Computed values

| crystal | space group | system | method | result |
|---|---|---|---|---|
| WNbS2Se2 | #187 | - | HSE06+D3(BJ) | min. optical phonon freq. at Γ (imag. as negative) 31.02 cm-1 |
| Hg2Zn3Se4Te | #160 | (0001)-plane biaxial strain: -1% | SevenNet-l3i5+D3(BJ) (machine-learned potential) | average volume per atom 26.2 Å^3/atom |
| Li2HgSiSe4 | #121 | - | DFT-PBEsol | hole effective mass (harmonic mean over directions) 1.270 m0; G_H 14.11 GPa; Hill Young's modulus E_H 37.61 GPa; elastic constant C11 55.45 GPa; elastic constant C12 37.60 GPa; elastic constant C13 28.54 GPa |
| Hf3Nb5Ru4 | #139 | - | DFT (r2SCAN) | ΔH_f -0.30 eV/atom |